At the ωB97M-V without VV10//ωB97X-D3(BJ) level, gaseous GaMe2(OH) (name: hydroxodimethylgallium) (remark: not checked against measurements) shows a rotationally averaged electronic polarisability in the static limit of 8.72 Å³. At the ωB97M-V without VV10//ωB97X-D3(BJ) level, gaseous ScBr (name: scandium monobromide) (remark: not checked against measurements; a ground state's spin is unsure) shows a rotationally averaged electronic polarisability in the static limit of 18.6 Å³. According to ωB97M-V without VV10//ωB97X-D3(BJ), gaseous CClBrI2 (name: bromochlorodiiodomethane) (remark: not checked against measurements) has a rotationally averaged electronic polarisability in the static limit of 17.2 Å³. At the ωB97M-V without VV10//ωB97X-D3(BJ) level, gaseous IrBr2 (name: iridium dibromide) (remark: not checked against measurements) shows a rotationally averaged electronic polarisability in the static limit of 13.0 Å³. According to ωB97M-V without VV10//ωB97X-D3(BJ), gaseous Hf(OMe)2 (name: dimethoxohafnium) (remark: not checked against measurements) has a rotationally averaged electronic polarisability in the static limit of 16.3 Å³. According to ωB97M-V without VV10//ωB97X-D3(BJ), gaseous GaH2(SiMe3) (name: dihydrido(trimethylsilyl)gallium) (remark: not checked against measurements) has a rotationally averaged electronic polarisability in the static limit of 15.0 Å³. According to ωB97M-V without VV10//ωB97X-D3(BJ), gaseous GaCl3(PMe3) (name: trichloro(trimethylphosphine)gallium) (remark: not checked against measurements) has a rotationally averaged electronic polarisability in the static limit of 19.8 Å³. According to ωB97M-V without VV10//ωB97X-D3(BJ), gaseous SiCl2I2 (name: dichlorodiiodosilane) (remark: not checked against measurements) has a rotationally averaged electronic polarisability in the static limit of 17.8 Å³. According to ωB97M-V without VV10//ωB97X-D3(BJ), gaseous Si(vinyl)F (name: fluoro(vinyl)silicon) (remark: not checked against measurements) has a rotationally averaged electronic polarisability in the static limit of 8.38 Å³. At the ωB97M-V without VV10//ωB97X-D3(BJ) level, gaseous MnCl(CO)3 (name: tricarbonylchloromanganese) (remark: not checked against measurements) shows a rotationally averaged electronic polarisability in the static limit of 13.1 Å³. According to ωB97M-V without VV10//ωB97X-D3(BJ), gaseous MgCl (name: magnesium monochloride) (remark: not checked against measurements) has a rotationally averaged electronic polarisability in the static limit of 9.23 Å³. According to ωB97M-V without VV10//ωB97X-D3(BJ), gaseous TaS (name: tantalum monosulfide) (remark: not checked against measurements; a ground state's spin is unsure) has a rotationally averaged electronic polarisability in the static limit of 13.9 Å³. At the ωB97M-V without VV10//ωB97X-D3(BJ) level, gaseous MoH2F4 (name: tetrafluorodihydridomolybdenum) (remark: not checked against measurements) shows a rotationally averaged electronic polarisability in the static limit of 6.88 Å³. According to ωB97M-V without VV10//ωB97X-D3(BJ), gaseous MoO2(OH)2 (name: dihydroxodioxomolybdenum) (remark: not checked against measurements) has a rotationally averaged electronic polarisability in the static limit of 7.74 Å³. According to ωB97M-V without VV10//ωB97X-D3(BJ), gaseous Al(O2CH)2 (name: bis(formato)aluminium) (remark: not checked against measurements) has a rotationally averaged electronic polarisability in the static limit of 9.61 Å³. At the ωB97M-V without VV10//ωB97X-D3(BJ) level, gaseous W(PH3) (name: (phosphine)tungsten) (remark: not checked against measurements; a ground state's spin is unsure) shows a rotationally averaged electronic polarisability in the static limit of 16.4 Å³.